{"formula": "amorphous mixed oxide of indium, gallium and zinc in the atomic proportions 2:1:3", "case": "defect-free, quenched sample 6", "xc": "r²SCAN ΔSCF", "remark": "such values missed their lab check; a learned potential made the glass", "shift in the average binding-energy separation (O 1s minus In 3d) with respect to crystalline In2O3 [eV]": 0.10, "shift in the mean binding-energy separation (O 1s minus Ga 2p) with respect to crystalline β-Ga2O3 [eV]": -0.50, "shift in the average binding-energy separation (O 1s minus Zn 2p) with respect to crystalline ZnO [eV]": -0.45}
{"formula": "amorphous In-Zn-O with In:Zn = 1:2", "case": "defect-free, quenched sample 3", "xc": "LAK ΔSCF on r²SCAN geometries", "remark": "such values missed their lab check; a learned potential made the glass", "shift in the average binding-energy separation (O 1s minus In 3d) with respect to crystalline In2O3 [eV]": -0.06, "shift in the average binding-energy separation (O 1s minus Zn 2p) with respect to crystalline ZnO [eV]": -0.48}